HfTi3Zn2 [P4mm], on the lattice of HfTi3Cu2 by DFT (PBEsol) => density of states within about 0.2 eV of the Fermi level 0.973 states/eV per atom, Drude plasma energy (mean over directions) 3.788 eV, Drude plasma energy (in the basal plane) 4.125 eV, Drude plasma energy (along c) 3.004 eV, resistivity times mean free path, ρλ (mean over directions) 10.83 10⁻¹⁶ Ω m², resistivity times mean free path, ρλ (in the basal plane) 9.152 10⁻¹⁶ Ω m²
ordered Sc0.5Al0.5N [I41/amd], ε_biax = -4.5% in the (110) plane by hybrid DFT (HSE06) => strain normal to the (110) plane 2.624 %
La2Al2S [R-3m], lattice parameters set to La2Al2Se values by DFT (PBEsol) => resistivity times mean free path, ρλ (along c) 30.13 10⁻¹⁶ Ω m²
VPd2 [Immm] by hybrid DFT (HSE06) => density of states within about 0.2 eV of the Fermi level 0.625 states/eV per atom, mean Fermi velocity 5.413 10⁵ m/s
HfAuAl [P-6m2] by PET-MAD-S 1.6 (machine-learned potential) => bulk modulus 144 GPa
ZnPSeS2 [C2/m] by PET-OMAD-S+D3(BJ) (machine-learned potential) => volume 19 Å³ per atom
WPd4 [I4/mmm] by MACE-MPA-0 (machine-learned potential) => bulk modulus 194 GPa
Hf8CuRuRh2 [I4/mmm] by DFT (PBEsol) => energy of formation -0.4 eV per atom